hexagonal SrPtZn in P6_3/mmc, No. 194, In_Zn, sublattice concentration 1/8 by vdW-DF2 (remark: doubtful: it includes the strain energy of another functional's geometry) -> substitution energy 0.5 eV